When boron at the carbon position (B_C) in K₂PtC₆N₆ in P3̄1m (substitution level 1/18) is calculated with GGA-PBEsol, the net μ_spin per cell is 1 μ_B and the highest spin moment of any atom is 0.383 μ_B.
When neutral nickel on the silver site (Ni_Ag) in CoNi₂AgAl₄ in P4/mmm (32 atoms/cell) is calculated with r²SCAN (remark: doubtful), the net μ_spin per cell is 5.289 μ_B.
We ran TM on iodine at the selenium position (I_Se) (site 4 of 6) in TeSe₃O in P1 (substitution level 1/18) and found that its net μ_spin per cell is 1 μ_B and its highest spin moment of any atom is 0.279 μ_B.
When nitrogen at the oxygen position (N_O) in LiH₂OCl in Pmma (substitution level 1/8) is calculated with PBEsol+D3(BJ), the net μ_spin per cell is 1 μ_B and the highest spin moment of any atom is 0.751 μ_B.